At the r2SCAN level, Pt2Co5Cu (space group Cmmm) shows a ΔHf of -0.05 eV atom⁻¹.
According to r2SCAN, CsSbN2 (space group Fd-3m) (at 4 GPa) has an average volume per atom of 21.2 A^3/atom.
According to BEEF-vdW, TaNbMn (space group Imma) (no spin) has a computed band gap Eg of 0.00 eV.
According to PBEsol+SOC, PuCo2 (space group Fd-3m) (remark: doubtful) has a net magnetization of 0.99 μB/atom.